{"formula": "V4WZr", "sg": "F-43m", "xc": "PBEsol+DMFT", "max. long-lived d moment (PM state) [μB]": 0.228, "maximum short-time (τ = 0) d-shell moment [μB]": 1.884, "quasiparticle mass enhancement": 1.198}
{"formula": "CaMg2H6", "sg": "P4/mmm", "case": "on the lattice of SrMg2H6", "xc": "DFT-PBEsol", "remark": "without LO-TO splitting", "top zone-centre optical mode [cm⁻¹]": 1544}
{"formula": "CdNaO4P", "sg": "I-4", "xc": "DFT-HSE06", "calculated lowest direct bandgap [eV]": 5.466}
{"formula": "AlGaMgSSeTe2", "sg": "P1", "case": "+1.5% biaxial strain in the (010) plane", "xc": "GW (G0W0@r2SCAN)", "calculated lowest direct bandgap [eV]": 3.270}
{"formula": "Cl5Cs2GeI", "sg": "I4mm", "xc": "DFT-PBEsol", "directionally averaged hole effective mass (harmonic mean) [m0]": 0.992, "modulus of rigidity (Hill average) [GPa]": 6.10, "E_Hill [GPa]": 15.41, "elastic modulus C11 [GPa]": 21.14, "elastic modulus C12 [GPa]": 5.92}
{"formula": "Ba5PSb3", "sg": "Cmc2_1", "xc": "DFT-HSE06", "calculated bandgap energy [eV]": 0.94}
{"formula": "GePb3Se8", "sg": "P2/m", "xc": "DFT-HSE06", "calculated bandgap energy [eV]": 0.00}
{"formula": "YZn2Ge", "sg": "P4/mmm", "case": "+2.4% biaxial strain in the (001) plane", "xc": "DFT-r2SCAN", "mean atomic volume [Å³/atom]": 19.3}
{"formula": "AgZn5", "sg": "P4/mmm", "case": "on the lattice of Au5Ag", "xc": "DFT (LDA)", "electronic density of states near the Fermi level (within about 0.2 eV) [states/eV per atom]": 0.345}
{"formula": "Cl5Cs4Tl", "sg": "I4", "case": "+2.4% uniaxial strain along [100], other dimensions held", "xc": "DFT-r2SCAN", "εs": 9.8}
{"formula": "AlInN4Sc2", "sg": "R-3m", "case": "+2% uniaxial strain along [0001], other dimensions held", "xc": "HLE17", "calculated bandgap energy [eV]": 1.77}
{"formula": "SrMgAu2", "sg": "P4/mmm", "case": "on the lattice of CaMgAu2", "xc": "DFT (LDA)", "calculated bandgap energy [eV]": 0.00}
{"formula": "AlBGa3P5", "sg": "R3m", "xc": "r2SCAN+SOC", "remark": "doubtful: it includes the strain energy of another functional's geometry", "E_f [eV per atom]": -0.39}
{"formula": "Cd3HgTe6Zn2", "sg": "P3m1", "xc": "DFT (LDA)", "mean atomic volume [Å³/atom]": 31.5}
{"formula": "BiGaTe3", "sg": "Cmc2_1", "xc": "r2SCAN+D3(BJ)", "remark": "without LO-TO splitting", "top zone-centre optical mode [cm⁻¹]": 227}
{"formula": "HfSSe", "sg": "P3m1", "case": "at 8 GPa", "xc": "r2SCAN+D3(BJ)+SOC", "mean atomic volume [Å³/atom]": 20.5}